At the HSE06 level, YZr$_{2}$Co$_{2}$NiSb$_{3}$ in P3m1, no. 156 shows a calculated least direct gap of 1.55 eV.
According to r2SCAN, ZnGa2SnN4 in I-42m has an energy of formation of -0.35 eV per atom.
At the a thermal average over PBEsol's bands (fitted to HSE06's, with spin-orbit coupling) level, HgCdBe$_{2}$Te$_{4}$ in I$\bar{4}$2m, no. 121 (carriers: holes) shows a holes' conductivity mass on HSE06's bands of 0.286 mₑ.
At the r²SCAN+rVV10, harmonic level, TiNb3Te3I5 in R3m shows a lowest optical phonon at Γ (negative if imaginary) by r2SCAN of 62 cm⁻¹, a highest phonon at Γ without the LO shift by r2SCAN of 272 cm⁻¹, a lowest phonon among the waves that double the cell (negative if imaginary) by r2SCAN of 36 cm⁻¹, a most imaginary phonon (negative, or 0 if there is none) by r2SCAN of 0 cm⁻¹, a top of the phonon spectrum by r2SCAN of 273 cm⁻¹ and a mean phonon frequency by r2SCAN of 135 cm⁻¹.
According to HSE06, La$_{3}$Ga$_{2}$Al$_{3}$O$_{12}$ in I4$_{1}$/acd, no. 142 has a calculated least direct gap of 5.18 eV and a calculated band gap with spin-orbit coupling of 5.18 eV.
At the AMSET (r²SCAN's bands fitted to HSE06's, with spin-orbit coupling) level, zinc-blende GaN (temperature: 300, bands: hse06, carriers: holes, doping: 19) shows a rate at which polar phonons scatter holes in the pure crystal at 300 K of 9.7 per ps and a Seebeck coefficient with 10¹⁹ holes per cm³ at 300 K by AMSET of 412 μV/K.
At the Boltzmann equation in r²SCAN level, LiAg2SbO4 in P2/m (temperature: 300, grain: 50) shows a mean lattice thermal conductivity at 300 K by the Boltzmann equation in r2SCAN of 7.24 W/(m K), a lattice thermal conductivity in its worst direction at 300 K by the Boltzmann equation in r2SCAN of 3.09 W/(m K), a ratio of the best direction's lattice thermal conductivity to the worst's at 300 K by the Boltzmann equation in r2SCAN of 3.91, a mean width of the phonons, as a share of their frequency, at 300 K by the Boltzmann equation in r2SCAN of 3.54 %, a share of the lattice thermal conductivity that is tunnelling between modes at 300 K by the Boltzmann equation in r2SCAN of 3.29 % and a mean lattice thermal conductivity in r2SCAN at 300 K in grains of 50 nm of 4.1 W/(m K).
According to r2SCAN, Sr$_{4}$Ni$_{3}$H$_{12}$ in Im$\bar{3}$m, no. 229 has a width of the clear window above the lowest plasmon of 0.28 eV, a chroma C* of 31, a lightness L* of 35, a redness a* of 19, a yellowness b* of -25 and a least plasma energy over polarisations of 3.06 eV.
At the r²SCAN with the gap of HSE06, with independent particles level, AcGaN$_{2}$ in P3$_{1}$21, no. 152 shows a highest principal refractive index at 532 nm of 2.64.
According to phonons at Γ and the response to a field (r²SCAN), CuHgZnGaTe4 in I-4 (temperature: 600, bands: hse06, carriers: holes, doping: 19) has a static permittivity, as AMSET was given it of 15.0 and a polar phonon's effective energy of 14 meV.
At the r2SCAN level, Re$_{2}$MnCuSi$_{5}$ in Imm2, no. 44 shows a density of 9.49 g/cm³, an energy above competing phases of 68 meV/atom and a cohesive energy of 5.34 eV/atom.
At the r²SCAN+U level, NiB4O7 in Ama2 shows a density of 3.89 g/cm³ and an energy above competing phases of 12 meV/atom.
At the r²SCAN+rVV10 level, Cs$_{2}$MgGeTe$_{4}$ in I$\bar{4}$2m, no. 121 shows a density of 4.82 g/cm³, an energy above competing phases of 4 meV/atom and a cohesive energy of 3.06 eV/atom.
At the r²SCAN+U level, CuNi3O4 in I4/mmm shows a density of 6.83 g/cm³ and an energy above competing phases of 53 meV/atom.
According to r²SCAN+D3, NaBaAsSe$_{3}$ in P$\bar{3}$, no. 147 has a density of 4.48 g/cm³ and an energy above competing phases of 34 meV/atom.
At the r2SCAN level, a (11$\bar{2}$) slab of HgS$_{2}$ in C2/c, no. 15 (remark: perhaps lowered by a distortion) shows a surface energy of 0.10 J/m².